r2SCAN predicts that LaRh3O6 in Pnma has a calculated bandgap of 0.8 eV.